Compound	Symmetry	Method	Remark	Result
TlLaMo$_2$O$_8$	I$\bar{4}$	r2SCAN with independent particles and HSE06's gap, where absorption reaches 1 per μm	by direct transitions alone, 0.18 eV above the indirect gap	photon energy at which the absorption coefficient reaches 1 μm⁻¹ 3.22 eV
(010)-oriented Fe$_2$CoAl surface	Immm	DFT-r2SCAN	-	surface energy 2.32 J/m²